DFT results

## hexagonal copper diselenide in No. 194
DFT-r2SCAN results
shortest Se–Se bond length: 2.35 Å
nearest-neighbour bond length d(Cu–Se): 2.55 Å

## monoclinic Np2CaSrO8 in No. 13
DFT-r2SCAN results
nearest-neighbour bond length d(Np–O): 1.95 Å
nearest-neighbour bond length d(Ca–O): 2.39 Å
nearest-neighbour bond length d(Sr–O): 2.52 Å

## BaAu2In2 in C2/m
DFT-r2SCAN results
barium 5d density of states at the Fermi energy per eV per barium atom: 0.63
gold 5d density of states at the Fermi energy per eV per gold atom: 0.083
indium 5s density of states at the Fermi energy per eV per indium atom: 0.074
indium 5p density of states at the Fermi energy per eV per indium atom: 0.65

## monoclinic MnBrF in No. 11
r2SCAN with spin–orbit coupling results
MAE/V: 0.25 MJ/m³
E_MAE: 0.097 meV per magnetic atom

## orthorhombic YLaGe3 in No. 63
DFT-r2SCAN results
imaginary part of the dielectric constant due to interband transitions at 3 eV: 15
imaginary part of the dielectric constant due to interband transitions at 5 eV: 8.5

## monoclinic C16H10F4O2S2 in No. 15
r2SCAN with spin–orbit coupling results
hole-band spin splitting: 0.00 meV
spin-splitting parameter α of the valence band: 0.00 eV Å
energy separation of the spin-split conduction bands: 0.00 meV
linear spin-splitting coefficient of the conduction band: 0.00 eV Å

## tetragonal AuPt2Ti2 in No. 127
DFT-r2SCAN results
formation energy: -0.82 eV/atom

## rhombohedral indium monosulfide in No. 166
r2SCAN+rVV10 results
m*_DOS (electrons): 0.18 m₀
effective density of states in the conduction band at room temperature: 1.9e+18 cm^-3
energy separation between the two lowest conduction bands: 1.76 eV
effective mass (holes): 0.42 m₀
mh* (DOS): 0.89 m₀
valence-band effective DOS at room temperature: 2.1e+19 cm^-3

## trigonal Al2Mg2Se4S in No. 164
r2SCAN+rVV10 results
average volume of magnesium atoms by Bader partitioning: 5.8 Å^3
average volume of aluminum atoms by Bader partitioning: 6.4 Å^3
average volume of selenium atoms by Bader partitioning: 36.7 Å^3
average volume of sulfur atoms by Bader partitioning: 31.0 Å^3

## trigonal ULiCsCl6 in No. 149
r2SCAN+U results
volume magnetization μ0M: 0.074 T

## tetragonal Au4Er in No. 87
DFT-r2SCAN results
imaginary part of the dielectric constant due to interband transitions at 0.5 eV: 12
imaginary part of the dielectric constant due to interband transitions at 0.75 eV: 14
imaginary part of the dielectric constant due to interband transitions at 1 eV: 22
imaginary part of the dielectric constant due to interband transitions at 1.25 eV: 37
imaginary part of the dielectric constant due to interband transitions at 1.5 eV: 32
imaginary part of the dielectric constant due to interband transitions at 2 eV: 21

## tetragonal RhRu3La2Ge4 in No. 115
DFT-r2SCAN results
lanthanum 5d density of states at the Fermi energy per eV per lanthanum atom: 0.57
lanthanum 4f density of states at the Fermi energy per eV per lanthanum atom: 0.067
ruthenium 4d density of states at the Fermi energy per eV per ruthenium atom: 0.45
rhodium 4d density of states at the Fermi energy per eV per rhodium atom: 0.25
germanium 4s density of states at the Fermi energy per eV per germanium atom: 0.028
germanium 4p density of states at the Fermi energy per eV per germanium atom: 0.19

## tetragonal Pt3SmB in No. 99
DFT-r2SCAN results
samarium 5d density of states at the Fermi energy per eV per samarium atom: 0.18
platinum 5d density of states at the Fermi energy per eV per platinum atom: 0.059
boron 2p density of states at the Fermi energy per eV per boron atom: 0.10

## Cr2Co5Ni4 in C2/m
DFT-r2SCAN results
Vzz(Cr): -1.07 ×10²¹ V/m²
quadrupole asymmetry parameter for chromium: 0.32
Cr quadrupolar coupling constant CQ (absolute value): 3.86 MHz
Cr NQR frequency ν_NQR (highest line): 1.96 MHz

## monoclinic Na3BP2O8 in No. 15
DFT-HSE06 results
calculated bandgap energy: 7.19 eV

## double perovskite OsHoBa2O6
DFT-r2SCAN results
CBM effective mass: 0.76 m₀